Calculated properties

[rev-vdW-DF2//r²SCAN+rVV10] amorphous Si3N4 with 4.3 NH2 and 4.3 NH per nm², etch step (*N)SiF3 + H2O(g) → *NH + SiF3(OH)(g) (H2O breaking the last Si-N back bond; once the site has reacted with 2 HF), at the Si that starts bonded to F at 1.58, F at 1.58, F at 1.58 and N at 1.67 Å, whose 1.67 Å bond breaks, 1.16 nm² cell (remark: not checked against measurements; its edge-sharing tetrahedra may be unusually reactive; one patch of a glass that a learned potential made; one site of one small amorphous model; the surface is metastable, as it has a lower form): E(separated products) − E(separated reactants) = 0.21 eV, adsorbed product complex energy with respect to the isolated reactants = -0.73 eV, desorption energy of the gas-phase product = 0.94 eV
[r²SCAN+rVV10] vacancy-compensated Er-doped ZrO2 in the antipolar Pbca structure, 6.25% Er on cation sites, 1.56% V_O on O sites, +2% biaxial strain relative to the polar phase's (001) plane, lowest-energy orientation for this phase, one Zr30Er2O63 SQS cell (remark: not checked against measurements): ΔE relative to the polar Pca2_1 film = -18.6 meV per formula unit
[r²SCAN+rVV10] La-doped, O-deficient tetragonal Hf0.25Zr0.75O2 (P42/nmc) with La on 12.5% of cation sites and compensating vacancies on 3.12% of O sites, no applied stress, one SQS realization with cell contents Zr21Hf7La4O62 (remark: the tetragonal cell is distorted, and is tetragonal only on average): La effective coordination number = 7.7, mean bond distance of La to its bonded neighbours = 2.444 Å, Zr effective coordination number = 6.7, mean bond distance of Zr to its bonded neighbours = 2.155 Å, Hf effective coordination number = 6.6, mean bond distance of Hf to its bonded neighbours = 2.134 Å
[PBEsol on r²SCAN geometries] bare monoclinic HfO2(-111) slab, one impact of a neutral 25 eV Ar atom, incidence at 55° to the normal, projectile path 1.80 Å from Hf 1.2 Å under the surface top and 1.58 Å from O 0.4 Å under the surface top, 0 K slab, when the force on the projectile is greatest (remark: not checked against measurements; one trajectory, not a mean): potential energy relative to the slab at rest and the projectile at infinity = 9.02 eV
[hybrid DFT (HSE06)] ordered Hf0.5Zr0.5O2 [Pc], Mg-vacancy pair (Mg_{Hf}–V_{O}), polar orthorhombic phase, Hf and Zr in alternate (001) planes, charge +1, spin 1/2, on the O site with 2 Hf and 1 Zr at a mean 2.11 Å, about C1 symmetry, nucleus: O with 2 Zr at 2.15 to 2.26 Å and 1 Mg at 2.21 Å, with the most spin (remark: this charge is never the stable one): integrated p spin density inside the atomic PAW sphere = 0.671 electrons
[binary-encounter-Bethe (BEB) theory on G0W0 levels//ωB97X-D3(BJ)] gaseous AlCpCl2, name: dichloro(cyclopentadienyl)aluminium (remark: not checked against measurements): 70 eV total electron ionisation (EI) cross-section = 21.0 Å², 100 eV total electron ionisation (EI) cross-section = 20.1 Å², 200 eV total electron ionisation (EI) cross-section = 15.5 Å², 500 eV total electron ionisation (EI) cross-section = 8.92 Å², 1000 eV total electron ionisation (EI) cross-section = 5.36 Å²
[DFT (r2SCAN)] amorphous mixed oxide of indium, gallium and zinc in the atomic proportions 2:3:1, In atom (bonded to 6 O; 3.53 Å from the defect) at interstitial H (charge +1; as a hydroxyl; nearest metals Ga at 2.5 Å, Zn at 2.6 Å, Zn at 2.8 Å, In at 2.9 Å and In at 2.9 Å) (remark: such values missed their lab check, which had only other elements; a learned potential made the glass): C_Q(¹¹⁵In) = -274 MHz, η (EFG) = 0.83
[r²SCAN ΔSCF] amorphous In-Ga-Zn oxide (In:Ga:Zn = 2:1:3), Zn atom (neighbours O at 1.95, 1.98 and 2.02 Å; H at 1.75 Å; nearest metal Zn at 3.11 Å; 1.75 Å from the defect) at interstitial H (charge -1; as H on metal; nearest metals Zn at 1.7 Å, In at 1.9 Å, Zn at 2.9 Å, Zn at 3.4 Å and Ga at 3.5 Å) (remark: not checked against measurements; a learned potential made the glass; usually not the lowest form at this charge; includes a lasting rearrangement of the glass; without the cell's charged background, about 0.2 eV higher per unit of positive charge): Zn 2p core-level shift (CLS) from the mean Zn binding energy in the pristine film = 0.65 eV
[RPBE at r²SCAN's lattice] alpha-GaN, Ca-F pair (Ca_{Ga}–F_{i}), charge -1, C1 symmetry, local vibrational mode: the highest of 9, mostly of atoms other than the defect's F: harmonic wavenumber ν̃ = 811 cm^-1
[harmonic transition-state theory on optB88-vdW//rev-vdW-DF2] the reaction Ir(CH2CHCH2)(CO)3* → Ir(CH2CHCH)(CO)3* + H* on Ir(211) precovered with 7.7 O per nm², 1.82 nm² cell (remark: the same calculation in rev-vdW-DF2 missed its lab check on clean surfaces' barriers; a lower path, on which other bonds change too, may exist; the path may rise further; only an estimate, as no saddle converged; may be too fast, as any rise to the separated fragments isn't counted): base-10 logarithm of the reaction probability per incident gas molecule at 300 °C, if not blocked by the layer = 0.0
[hybrid DFT (HSE06)] substitutional indium (In_Hf) near the interface in an amorphous HfO2-on-InGa3Zn2O8 stack, both layers amorphous, 1.8 Å from interface 1 in a-HfO2, coordinated by 6 O (remark: one site in one model): net spin magnetic moment in charge state 0 = 1 Bohr magnetons, shortest bond distance from the In atom, to a neighbouring O, charge state 0 = 2.084 Å, IAO charge of the In atom, charge state 0 = 1.18 e, largest Hirshfeld atomic magnetic moment, on O, in charge state 0 = 0.48 Bohr magnetons
[DFT (PBEsol)] Nd-doped anatase TiO2 with 2 Nd substituting for Ti and 1 oxygen vacancy per 16 formula units, space group P1, lowest-energy configuration sampled, fully relaxed at zero pressure, a ≤ b in the parent anatase frame, single domain, strain held fixed, 0 K (remark: the same calculation in r2SCAN+rVV10 missed its lab check; the anatase cell is partly reconstructed; functionals give different space groups; the cell is polar, so this may be a frozen ferroelectric's response): middle principal value of the diagonalised static permittivity tensor = 42.2, ε_static (largest eigenvalue) = 63.1
[rev-vdW-DF2] CH2C(C)CH on the Al-terminated (110) surface of D0₂₃ ZrAl3: shortest C–Al bond length between adsorbate and surface = 2.02 Å, shortest C–Zr bond length between adsorbate and surface = 2.25 Å, r_max(C–C), adsorbate-internal bonds = 1.47 Å, intramolecular C–H bond length of the adsorbed species = 1.10 Å
[DFT (r2SCAN)] Si-substituted Al site at the metastable Al-terminal θ-CuAl2(001)–Ta-terminal WC-type TaN(0001) coincidence-lattice interface, one impurity atom per 1.08 nm², near-coincidence match of 3:15 surface cells, in-plane rotation 15°, misfit accommodated by straining TaN 0.1% and -3.7% (remark: this method missed its lab check; an idealized interface, with no sites tried inside the TaN; the clean interface may be only metastable; the fracture surfaces are metastable; the host has moments that may be an artifact; the conductor would break within itself first): Rice-Wang ΔW_sep per solute, solute retained on the cleaved CuAl2 surface (< 0 embrittling) = -0.38 eV, ΔW_sep (solute on the CuAl2 fracture surface) = -0.06 J m⁻²
[DFT (r2SCAN)] TaAl3 [I4/mmm], cleavage along the (101) plane, D0₂₂ lattice, cleaved along a stepped path, 5.04 Å by 7.40 Å cell, included angle 73° (remark: not checked against measurements; r2SCAN probably overstates the clean faces' magnetism): work of cleavage into two relaxed surfaces with the energetically most favourable structure found at the r2SCAN level = 4.10 J m⁻²
[RPBE] fcc Ag, vacancy-assisted diffusion of substitutional Pt on Ag sites, path: the lowest for long-range travel (remark: a rival form or path lies close; the same calculation in PBEsol missed its lab check): pressure derivative of the migration barrier, dE_m/dP = 4.3 Å³, rate of change of the diffusion barrier with equibiaxial tensile strain in the (111) plane, lowest value over orientations = -31 meV/%, maximum ∂Em/∂ε_biax over orientations, (111) plane, tensile strain positive = -16 meV/%, lower limit over orientations of the slope of hopping barrier versus tensile strain, uniaxial loading along [100] = -57 meV/%, max. dE_m/dε over orientations (uniaxial stress ∥ [100], tensile ε > 0) = 24 meV/%
[hybrid DFT (HSE06)] ordered Mg0.5Zn0.5Se [P-4m2], Re atom occupying a Zn lattice site, chemically ordered alloy: nearest-neighbour Re–Se distance, charge state +3 = 2.35 Å, off-centre displacement of the Re atom at charge +3 = 0.01 Å, nearest-neighbour Re–Se distance, charge state +1 = 2.42 Å, off-centre displacement of the Re atom at charge +1 = 0.00 Å, nearest-neighbour Re–Se distance, charge state 0 = 2.56 Å, off-centre displacement of the Re atom at charge 0 = 0.12 Å
[r²SCAN+rVV10] F-terminated wurtzite ZnO(10-10) with 11.9 F/nm², ligand transfer F* + MoO2Cl2 → Cl* + MoO2FCl, which hands Cl to a top Zn atom (originally bonded to 4 F and 1 O), periodic surface cell, 1.34 nm² in area (remark: not checked against measurements; other bonds change too; the surface is metastable, as it has a lower form): ΔE (most strongly bound state found → separated products) = 1.13 eV
[DFT (r2SCAN)] amorphous In-Zn oxide (In:Zn = 2:1), O atom (bonded to 2 In and 2 Zn; 2.91 Å from the defect) at interstitial H (charge -1; as a hydroxyl; nearest metals Zn at 2.4 Å, Zn at 2.5 Å, Zn at 2.5 Å, Zn at 2.6 Å and In at 3.0 Å) (remark: not checked against measurements; a learned potential made the glass; it may ionize in a larger cell; metals trap two of the electrons, and in HSE06 such forms are almost never as stable as charge +1; without the cell's charged background, about 0.2 eV higher per unit of positive charge; with the core hole its sign may differ): initial-state O 1s core-level shift (CLS) from the mean O binding energy in the defect-free film = -0.23 eV, initial-state O 1s core-level shift (CLS) from the same atom's binding energy in the pristine structure = -0.10 eV
[DD-PBE0 on HSE06 geometries] zinc-blende Si0.5Ge0.5 [F-43m], P-O pair (P_{Ge}–O_{i}), an ordered alloy, charge 0, spin 1/2, about Cs symmetry, nucleus: Si with 4 Ge at 2.40 to 2.41 Å, 5.98 Å from the atom with the most spin, mean of 2 alike (remark: this charge is never the stable one; probably depends on the cell's size; sensitive to the k-mesh): local spin population from Voronoi analysis = 0.018 electrons
[HISS] oxygen vacancy near the a-Hf0.5Zr0.5O2/a-SiO2 interface, 5.6 Å into the amorphous Hf0.5Zr0.5O2 from interface 1, total charge +1, reaction: H in the O vacancy → the vacancy + H on a nearby anion (remark: one path at one site in one model; an end point may not be fully relaxed; may include a change elsewhere in the stack; a lower spin state wasn't relaxed; not checked against measurements): activation energy of the forward reaction = 2.78 eV, reverse barrier = 0.57 eV, EFS − EIS = 2.21 eV
[r²SCAN on HSE06 geometries] 4H-SiC, Ir atom occupying a Si lattice site, 4H polytype, charge 0, spin 1/2, on the hexagonal site of Si, about Cs symmetry, nucleus: C with 4 Si at 1.88 to 1.89 Å, 4.76 Å from the atom with the most spin, mean of 2 alike (remark: in a test radical the isotropic part was over 25% off the all-electron value): isotropic HFCC for ¹³C = 20.6 MHz, dipolar ¹³C hyperfine coupling constant T (A∥ = a_iso + 2T) = 1.67 MHz
[r²SCAN with semicore states] amorphous In-Ga-Zn oxide (In:Ga:Zn = 1:4:1), O atom (bonded to 2 In and 2 Ga at 1.82 to 2.22 Å), defect-free, quenched sample 3 (remark: such values missed their lab check; a learned potential made the glass): C_Q (e²qQ/h) of ¹⁷O = -2.18 MHz
[DFT (r2SCAN)] boron diffusion along the (11-21)[1-100] symmetric tilt grain boundary in hexagonal close-packed ruthenium (remark: this method missed its lab check): E_segr vs the solute in its ground-state site in bulk Ru (<0 = bound) = -0.35 eV